Calculated properties

| compound | system | functional | remark | position of the band's lowest-lying mode in the harmonic approximation [1/cm] | harmonic vibrational frequency of the band's highest mode [1/cm] |
|---|---|---|---|---|---|
| α-quartz SiO2(10-10) with 7.6 vicinal silanols per nm² | band of the rock of CH3 bonded to Si (mixed with the antisymmetric Si-C stretch of CH3 bonded to Si; motion of the slab's own bonds; the 3rd highest in wavenumber of 3 such; 2 modes per cell) at the reacting site after the step O-H* + SiMe3(NMe2) → O-SiMe3* + HNMe2, 1.3 nm² cell | r2SCAN+rVV10 | such values missed their lab check in r2SCAN+rVV10; the product may have lower forms; less sure, as it couples to atoms that were held | 669 | 695 |